HSE06+rVV10 on r2SCAN+rVV10 geometries gives one K atom on defect-free freestanding single-layer 1H-MoTe2 (as adsorbed, periodic sheet model with 63 atoms) (remark: the spin state depends on the k-mesh) an E_HOMO vs. vacuum level on the side with the atom of -3.19 eV and an E_LUMO − E_vac (atom side) of -2.78 eV.
HSE06+rVV10 on r2SCAN+rVV10 geometries predicts that one Ti atom on free-standing pristine hexagonal bilayer SiO2 (where it lands, in a periodic sheet of 84 atoms) has an E_HOMO vs. vacuum level on the side with the atom of -3.41 eV and an E_LUMO − E_vac (atom side) of -2.54 eV.
HSE06+rVV10 on r2SCAN+rVV10 geometries predicts that one Sb atom on free-standing monolayer 1T-ZrS2 with two S vacancies, one in each face and as close as they can be (where it lands, in a periodic sheet of 46 atoms) (remark: the spin state depends on the k-mesh) has an E_HOMO vs. vacuum level on the side with the atom of -5.39 eV and an E_LUMO − E_vac (atom side) of -5.04 eV.
HSE06+rVV10 on r2SCAN+rVV10 geometries gives one Bi atom on a free-standing trigonal-prismatic (1H) WS2 monolayer with two adjacent S top-bottom pairs missing (as adsorbed, periodic sheet model with 77 atoms) an E_HOMO vs. vacuum level on the side with the atom of -5.77 eV and an E_LUMO − E_vac (atom side) of -5.06 eV.